First-principles data

Q: What does r2SCAN with HSE06 band edges give for Mg vacancy in MgAl2TiO6 [R3] (in the growth that favours it most)?
A: The defect formation energy ΔHD,q (q = +2, EF = EV) is 2.13 eV, the defect formation energy ΔHD,q (q = -1, EF = EV) is 5.13 eV and the defect formation energy ΔHD,q (q = -2, EF = EV) is 7.07 eV.

Task: estimate the DFT-r2SCAN result for Mg₃Ta₆O₁₁(0001) surface [P-3m1] (outermost layer a half layer of Mg, subsurface Mg and 3 O).
Answer: E_vac − EF 3.32 eV

Task: estimate the DFT-HSE06 result for In-site vanadium in InSbS₃ [Pnma].
Answer: zero-phonon line for hole capture in charge state -1 1.53 eV, reorganization energy for hole capture by the q = -1 defect 0.33 eV, avg. phonon energy (h⁺ capture at q = -1) 30 meV, lower bound on the Huang–Rhys factor S for hole capture in charge state -1 10.9, classical barrier for nonradiative hole capture in charge state -1 1.09 eV and PL peak position for radiative hole capture by the -1 charge state 1.20 eV

Task: estimate the DFT-HSE06 result for β-Bi₂Ti₄O₁₁(010) surface (outermost layer Bi₂Ti₄O₁₁, subsurface Bi₂Ti₄O₁₁, from the bulk band edges).
Answer: ionisation energy 6.78 eV

Task: estimate the DFT-HSE06 result for interstitial Ti in cubic SrTiO3 [Pm-3m] (remark: The perfect crystal gains by a distortion that a defect or a carrier set off in the larger supercell, so it is probably unstable at 0 K, and these numbers are for the undistorted form).
Answer: FWHM at 300 K of the luminescence from hole capture by a centre of charge +3 0.62 eV

Task: estimate the DFT-r2SCAN result for the (101) surface of BaGa4 [I4/mmm] (ending in half a plane of Ba over Ga).
Answer: γ_surf 0.82 J/m2

Task: estimate the r2SCAN with HSE06 band edges result for a S vacancy defect in Bi₃In₄S₁₀ [P-1] (Wyckoff 2i, at 0.37 0.52 0.9 in direct coordinates) (remark: further charges may be stable).
Answer: (+4/0) defect level above the top of the valence band 0.70 eV, (+4/0) defect level below the bottom of the conduction band 0.88 eV, (0/-2) defect level above the top of the valence band 1.01 eV and (0/-2) defect level below the bottom of the conduction band 0.57 eV

Q: What does DFT-HSE06 give for Li on Zn's site in spinel ZnIn2O4 [Fd-3m] (remark: further charges may be stable)?
A: The (0/-1) defect level above the top of the valence band is 0.47 eV and the (0/-1) defect level below the bottom of the conduction band is 2.48 eV.

Task: estimate the DFT-r2SCAN result for Zr₅Sn₂C₃(10-11) surface [R-3m] (outermost layer Sn, subsurface Zr, Zr, C, C and Zr).
Answer: E_vac − EF 3.76 eV

Task: estimate the DD-RSH-CAM result for a Sc self-interstitial in ScOCl [Pmmn] (remark: further charges may be stable).
Answer: (+3/+2) defect level above the top of the valence band 4.14 eV, (+3/+2) defect level below the bottom of the conduction band 3.70 eV, (+2/+1) defect level above the top of the valence band 5.89 eV, (+2/+1) defect level below the bottom of the conduction band 1.96 eV, (+1/0) defect level above the top of the valence band 6.81 eV and (+1/0) defect level below the bottom of the conduction band 1.03 eV

Task: estimate the DFT-HSE06 result for N on O's site in LuBiO3 [Pnma] (site 8d at 0.18 0.56 0.67) (remark: further charges may be stable).
Answer: (+3/+2) defect level above the top of the valence band 0.62 eV, (+3/+2) defect level below the bottom of the conduction band 3.34 eV, (+2/-1) defect level above the top of the valence band 0.76 eV and (+2/-1) defect level below the bottom of the conduction band 3.20 eV

Task: estimate the r2SCAN+U+rVV10 result for CdMnI₄ [C2/m].
Answer: single-layer electron affinity 3.91 eV, geometric thickness of one layer (without vdW radii) 3.41 Å, single-layer strain on separation from the parent crystal 0.0 %, interlayer distance in the bulk crystal 6.87 Å and shortest interlayer contact 4.20 Å

Q: What does DFT-r2SCAN give for Ag₃O₄(010) surface [P2₁/c] (outermost layer O, subsurface Ag and O)?
A: The E_vac − EF is 6.16 eV.

Q: What does DFT-HSE06 give for delafossite AgRhO₂(0001) surface [R-3m] (outermost layer Ag, subsurface O, from the bulk band edges)?
A: The ionisation energy is 5.45 eV.

Task: estimate the r2SCAN with HSE06 band edges result for an O vacancy defect in LuBi₃O₆ [R-3] (18f site at (0.02, 0.17, 0.87)) (remark: further charges may be stable).
Answer: zero-phonon line for hole capture in charge state 0 2.24 eV, reorganization energy for hole capture by the q = 0 defect 0.76 eV, avg. phonon energy (h⁺ capture at q = 0) 39 meV, classical barrier for nonradiative hole capture in charge state 0 0.72 eV, PL peak position for radiative hole capture by the 0 charge state 1.48 eV and FWHM at 300 K of the luminescence from hole capture by a centre of charge 0 0.51 eV

Q: What does DFT-r2SCAN give for the (001) surface of Fe2RhPt [P4/mmm] (ending in 2 Fe over RhPt and, on the other side, ending in RhPt over 2 Fe)?
A: The averaged surface energy E_surf is 2.63 J/m2 and the average isotropic surface stress (positive = tensile) is 2.4 N/m.

Q: What does r2SCAN with HSE06 band edges give for O-site N in ScVO₂(SeO₃)₂ [P2₁/c] (crystallographic site 4e at (0.5, 0.57, 0.97), synthesis conditions most favoring the defect)?
A: The defect formation energy ΔHD,q (q = +3, EF = EV) is 3.08 eV, the defect formation energy ΔHD,q (q = +2, EF = EV) is 2.87 eV, the defect formation energy ΔHD,q (q = +1, EF = EV) is 3.37 eV, the defect formation energy ΔHD,q (q = 0, EF = EV) is 4.21 eV and the defect formation energy ΔHD,q (q = -1, EF = EV) is 5.78 eV.

Task: estimate the DFT-r2SCAN result for TiNb₅C₅(010) surface [C2/m] (outermost layer TiNb₅C₅, subsurface TiNb₅C₅).
Answer: E_vac − EF 3.73 eV

Task: estimate the DFT-r2SCAN result for a neutral O vacancy in TeO3 [R-3c] (O-rich).
Answer: defect formation energy 2.46 eV

Q: What does DFT-r2SCAN give for Bi migration by the vacancy mechanism in Si (diamond-cubic, on Si's site, paired with a vacancy of Si, charge -1, unpaired electrons: 2) (remark: If the spin changes on the way, to 0 unpaired electrons, the barrier in r2SCAN could be as low as 1.65 eV; If the spin changes on the way, to 0 unpaired electrons, the barrier in HSE06 could be as low as 1.52 eV; this method missed its lab check)?
A: The barrier to long-range migration in 3D is 1.94 eV.

Q: What does r2SCAN with HSE06 band edges give for S-site F in chalcopyrite AgAlS₂ (Δμ at the growth limit of lowest defect ΔHf)?
A: The defect formation energy ΔHD,q (q = +1, EF = EV) is -0.03 eV, the defect formation energy ΔHD,q (q = 0, EF = EV) is 2.66 eV and the defect formation energy ΔHD,q (q = -1, EF = EV) is 4.49 eV.

Q: What does r2SCAN+rVV10 with HSE06 band edges give for a Cd antisite on the Ag site in AgCd₂InS₄ [I-42m]?
A: The (+1/0) defect level above the top of the valence band is 1.74 eV and the (+1/0) defect level below the bottom of the conduction band is 0.02 eV.

Q: What does DFT-r2SCAN give for NiCu₇ [Fm-3m]?
A: The nearest-neighbour spacing d(Cu–Cu) is 2.52 Å and the dNN(Ni–Cu) is 2.52 Å.

Task: estimate the DFT-HSE06 result for UOF₄(10-10) surface [R3m] (outermost layer O, subsurface a half layer of F and U, from the bulk band edges).
Answer: CBM depth below vacuum 5.77 eV

Q: What does DFT-r2SCAN give for a random alloy of V0.733Mn0.267B [Cmcm]?
A: The mean absolute spin magnetic moment within V atomic spheres is 0.05 μ_B and the mean absolute spin magnetic moment within Mn atomic spheres is 2.19 μ_B.

Q: What does r2SCAN+rVV10 give for the (0001) surface of PbSb2Te4 [R-3m] (ending in Te over Sb)?
A: The out-of-plane displacement of outer tellurium atoms (positive away from the slab centre) is -0.01 Å.

Task: estimate the r2SCAN with HSE06 band edges result for Se-site F in Y₂Hf₂O₅Se₂ [I4/mmm] (Δμ at the growth limit of lowest defect ΔHf).
Answer: defect formation energy ΔHD,q (q = +1, EF = EV) -1.07 eV and defect formation energy ΔHD,q (q = 0, EF = EV) 1.99 eV

Task: estimate the r2SCAN with HSE06 band edges result for F on O's site in BaCa2Si3O9 [P-1] (site 2i at 0.4 0.11 0.23, in the growth that favours it most).
Answer: defect formation energy at mid-gap 0.53 eV

Q: What does DFT-r2SCAN give for the H–F complex (Hᵢ–F_{O}) in o-HfO₂ [Pca2₁]?
A: The metastable (+2/+1) defect level above the top of the valence band is 4.45 eV, the metastable (+1/0) defect level above the top of the valence band is 1.54 eV, the metastable (0/-1) defect level above the top of the valence band is 4.75 eV and the metastable (-1/-2) defect level above the top of the valence band is 4.29 eV.

Task: estimate the DFT-r2SCAN result for the N–N complex (N_{O}–N_{O}) in alpha-Al₂O₃ [R-3c] (remark: N_O–N_O(+4) may not be converged; the host may rearrange around N_O–N_O(+4)).
Answer: binding energy of the complex (energy cost of separating the pair) for N_{O}•• + N_{O}•• ⇌ (N_{O}–N_{O})•••• 2.30 eV

Q: What does r2SCAN+rVV10 with HSE06 band edges give for a H interstitial in In₃AsSe₆ [P-1] (Δμ at the growth limit of lowest defect ΔHf)?
A: The defect formation energy at mid-gap is 1.04 eV.

Q: What does DFT-r2SCAN give for TmCuGe(0001) surface [P6₃/mmc] (outermost layer a half layer of Tm, subsurface CuGe)?
A: The E_vac − EF is 2.29 eV.